GFN1-xTB (tight binding) gives a 2D sheet of ordered W0.75Mo0.25S1.75Te0.25 (in-plane εxx = εyy = +1.2%) a hole effective mass (harmonic mean over directions) of 1.465 mₑ, an E_strained − E_unstrained of 3.203 meV per atom and an average in-plane stress σ2D (+ tensile, − compressive) of 1.376 N/m.
DFT (r2SCAN) gives NaAuC2N2 (R-3) (under biaxial strain of -1% in the (0001) plane) (remark: doubtful) a hole effective mass (harmonic mean over directions) of 0.388 mₑ.
DFT-PBE predicts that HfGe4SiN8 (R3m) has a hole effective mass (harmonic mean over directions) of 0.817 mₑ.
DFT-PBEsol gives TaVMoO8 (Cm) (under biaxial strain of -4.5% in the (100) plane) a hole effective mass (harmonic mean over directions) of 2.349 mₑ, an E_strained − E_unstrained of 53.96 meV per atom and a mean in-plane stress σ∥ (positive = tensile) of -15.18 GPa.
DFT-PBE gives Hf2ZrSiO8 (P-4m2) (at the lattice parameters of Hf2ZrTiO8) (remark: doubtful) a hole effective mass (harmonic mean over directions) of 2.421 mₑ.
DFT-PBEsol predicts that LaAs3O8 (Cm) (remark: doubtful) has a hole effective mass (harmonic mean over directions) of 3.485 mₑ.
GLLB-SC predicts that tetragonal rutile SnO2 (under biaxial strain of -1% in the (001) plane) has a hole effective mass (harmonic mean over directions) of 1.866 mₑ.
DFT (LDA) predicts that ordered Mg0.4Zn0.6O (I-4m2) ([001] axis strained uniaxially by +1.5%) has a hole effective mass (harmonic mean over directions) of 0.806 mₑ.
PBE+D3(BJ) predicts that ordered In0.25Ga0.75S (P3m1) has a hole effective mass (harmonic mean over directions) of 0.385 mₑ.
optB86b-vdW gives ordered W0.25Mo0.75S2 (Pmm2) (under biaxial strain of +3% in the (010) plane) a hole effective mass (harmonic mean over directions) of 0.653 mₑ.
DFT-PBE gives ordered ZnIn0.5Al1.5O4 (Cm) (under biaxial strain of -4.5% in the (100) plane) (remark: doubtful) a hole effective mass (harmonic mean over directions) of 1.793 mₑ.
DFT (r2SCAN) predicts that SiP2O7 (P63/m) has a hole effective mass (harmonic mean over directions) of 1.868 mₑ.
PW91 predicts that CaSnO2 (R3m) has a hole effective mass (harmonic mean over directions) of 1.601 mₑ.
DFT-PBEsol predicts that ordered ZnSn0.5Ge0.5O3 (R3) (remark: doubtful) has a hole effective mass (harmonic mean over directions) of 2.382 mₑ.
DFT (r2SCAN) gives ordered Ge0.5Si0.5O2 (I-4) (under biaxial strain of -1.2% in the (110) plane) (remark: doubtful) a hole effective mass (harmonic mean over directions) of 4.337 mₑ.
DFT (LDA) predicts that LiCrS2 (C2/m) has a hole effective mass (harmonic mean over directions) of 1.384 mₑ and a maximum atom-resolved spin moment of 2.542 μB. As measured, LiCrS2 (P-3m1) has an ordered moment of 2.26 μB (for Cr, powder neutron diffraction).